Calculated properties

[r2SCAN+rVV10] C10H9CuN2O8 (P-1): volume = 9 A^3/atom